Calculated properties

Calculations on Cl-terminated Si(111) (one Cl per top Si atom) with 5.2 Cl per nm² replaced by F (surface unit cell of 1.15 nm²) with r2SCAN+rVV10 (remark: from a provisional projection) yield a back-bond strength as mean ICOHP before modification, Si–Si bonds that stay intact at surface Si bonding to 1 added F of -5.52 eV and an average back-bond ICOHP to Si after surface modification (unbroken bonds, surface Si with 1 added F) of -5.68 eV.